Within r²SCAN, Ag5F [P-3m1] is found to have a shear modulus G of 26 GPa and an elastic modulus (E) of 73 GPa. Pb(SO4)F2 [P2_1/c] was studied in r²SCAN+rVV10, where its formation energy from the elements equals -1.51 eV atom⁻¹.